First-principles data

InNbF8 (C2/c) by r2SCAN+rVV10 => magnetic moment per atom 0.00 Bohr magnetons per atom
cubic SrCa$_3$Mg$_2$Ir$_2$O$_{12}$ (Pn$\bar{3}$) by r²SCAN => formation enthalpy -2.30 eV per atom
LiNi (P-6m2) by r²SCAN => formation enthalpy 0.04 eV per atom
Sr4ScHO5 (R-3m) by r²SCAN => magnetic moment per atom 0.00 Bohr magnetons per atom